{"formula": "orthorhombic ordered In0.75Ga0.25Te0.75Se0.25", "sg": "Immm", "xc": "DFT-r2SCAN", "d_max from Te to its first coordination shell [Å]": 3.145}
{"formula": "orthorhombic ordered ZnS0.2Se0.4Te0.4", "sg": "Imm2", "case": "ε_[100] = -0.8%, uniaxial", "xc": "DFT-r2SCAN", "d_max from Te to its first coordination shell [Å]": 2.604, "mean lateral strain ε_lat [%]": 0.225}